DFT results

Within r2SCAN+rVV10, a Ba-for-Pb substitution (Ba_Pb) in galena (PbS) is found to have a net atomic charge of Ba from Bader analysis, defect charge state 0 of 1.43 e.